DFT results

Q: What does GGA-PBEsol give for rhombohedral InNa<sub>2</sub>CsCl<sub>6</sub> in R3?
A: The computed direct gap E<sub>g</sub>,dir is 3.610 eV.

Q: What does HSE06 give for wolframite-type gallium tantalate in P2/c ((001) plane strained biaxially by +1.2%)?
A: The computed direct gap E<sub>g</sub>,dir is 5.401 eV, the strain energy is 3.479 meV per atom and the average in-plane stress (σ<sub>xx</sub> + σ<sub>yy</sub>)/2 (tensile > 0) is 4.288 GPa.